First-principles data

| Compound | Space group | System | Theory | Remark | Result |
|---|---|---|---|---|---|
| Mn2Al3Ga3 | C222 | +2.4% biaxial strain in the (001) plane | DFT (PBEsol) | doubtful | strain energy 10.94 meV atom⁻¹ |
| tetragonal B4P3As | I-42m | -3% uniaxial deformation along [001] | DFT (PBEsol) | - | strain energy 10.11 meV atom⁻¹; uniaxial stress (tension positive) -8.765 GPa |
| FeB-type MnB | Pnma | +0.75% uniaxial deformation along [010] | PET-OMat-S (machine-learned potential) | - | strain energy 0.718 meV atom⁻¹; uniaxial stress (tension positive) 3.762 GPa |
| Y2C electride | R-3m | -1.5% biaxial strain in the (10-10) plane | SevenNet-l3i5 (machine-learned potential) | - | strain energy 4.276 meV atom⁻¹; mean biaxial stress (tension positive) -2.023 GPa |